Calculated properties

PBEsol on HSE06 geometries predicts that an In vacancy paired with H at an interstitial site (V_In–Hᵢ) in bixbyite indium oxide (charge -1, spin 1/2, on the In site with 6 O at a mean 2.19 Å, about C1 symmetry, nucleus: In with 6 O at 2.13 to 2.26 Å, 4.77 Å from the atom with the most spin) (remark: this charge is never the stable one) has an e²Qq/h of ¹¹⁵In of -88.7 MHz and a N↑ − N↓ in the atom's Voronoi cell of 0.002 electrons.
PBEsol on HSE06 geometries predicts that Hf on In's site next to interstitial O in InGaZnO4 (P2/m) (Ga and Zn ordered in rows, charge 0, spin 1/2, on the In site with 6 O at a mean 2.19 Å, about Cs symmetry, nucleus: In with 6 O at 2.09 to 2.25 Å, 4.45 Å from the atom with the most spin, mean of 2 alike) (remark: this charge is never the stable one) has an e²Qq/h of ¹¹⁵In of 220 MHz and a N↑ − N↓ in the atom's Voronoi cell of 0.003 electrons.